DFT results

Compound; Space group; System; Method; Remark; Result
cubic Sr-Ca compound SrCa₇; Fm3̄m, cubic; La_Sr center, on 1 of 4 sublattice sites; WC; -; near-Fermi-level density of states (DOS, window half-width ≈ 0.4 eV) 1.301 states/eV per atom
tetragonal Zr-Au-Ga compound Zr₄AuGa (101) surface; P4/mcc, tetragonal; 6.3 Å thick; DFT-PBEsol; -; near-Fermi-level density of states (DOS, window half-width ≈ 0.2 eV) 1.314 states/eV per atom
monoclinic Sr₄Al₂Ge₂BiAs; Pm, monoclinic; -; LAK; doubtful: it includes the strain energy of another functional's geometry; mixing enthalpy with respect to P21/m Sr₂AlGeAs and P21/m Sr₂AlGeBi 71.78 meV per atom
NaScGe2O6; C2/c; (001) surface, 8.0 Å film; r²SCAN+D3(BJ)-ATM; -; ionization energy 6.1 eV
tetragonal Zr-Ag-Al compound ZrAgAl; I4mm, tetragonal; -; DFT-r2SCAN; -; heat of formation -0.3 eV atom⁻¹
tetragonal Fe-Ni-Zn compound FeNiZn₂; P4mm, tetragonal; neutral Fe_Zn center (next to 4 Ni and 8 Zn), calculated in a cell of 32 atoms; BEEF-vdW; -; "near-Fermi-level density of states (DOS, window half-width ≈ 0.4 eV) 0.608 states/eV per atom; electron spin polarization in an energy window around E_F -30.57 %; maximum atom-resolved spin moment 2.404 μB"
MgSc2Pd3; P4/mmm; (110) surface, 9.3 Å film; MVS; -; E_vac − E_F 3.8 eV
cubic silver tetracyanoborate (AgBC₄N₄); P4̄3m, cubic; Pt_B center, on 1 of 4 sublattice sites; DFT-r2SCAN; -; ΔE_sub 2.6 eV
monoclinic Mg₂Cd₂SeTe₃; Pm, monoclinic; -; DFT-PBEsol; -; heat of formation -0.7 eV atom⁻¹
trigonal Lu-Au-Al compound LuAuAl; P31m, trigonal; Y_Lu center, on 1 of 9 sublattice sites; DFT-HSE06; -; near-Fermi-level density of states (DOS, window half-width ≈ 0.4 eV) 0.398 states/eV per atom
monoclinic magnesium chromium oxide Mg₂Cr₂O₇ (110) surface; C2/m, monoclinic; 4.9 Å thick; DFT (LDA); -; E_vac − E_F 5.1 eV
NiCr2S4; C2/m; (001) surface, 15.4 Å film; DFT-PBEsol; -; "average nearest-neighbor distance 2.213 Å; slab thickness d between the centres of the outermost atoms 14.61 Å; minimum atomic pair distance r_min 2.069 Å"
tetragonal Cs₂NiPdC₄N₄Br₂; I4/mmm, tetragonal; -; DFT-r2SCAN; -; atomic volume 23 Å3/atom
rhombohedral BiSbSe₂Te; R3m, rhombohedral; -; rev-vdW-DF2; -; hole effective mass (harmonic mean over directions) 0.152 m0
tetragonal Ti-Pt compound Ti₃Pt₅ (110) surface; P4/mmm, tetragonal; 11.7 Å thick; DFT-HSE06; doubtful: it includes the strain energy of another functional's geometry; surface energy per unit area 1.7 J/m²
trigonal Hf₅Se₉Te; P3m1, trigonal; Cl_Se center (site 1 of 9), on 1 of 27 sublattice sites; DFT-r2SCAN; -; near-Fermi-level density of states (DOS, window half-width ≈ 0.4 eV) 0.214 states/eV per atom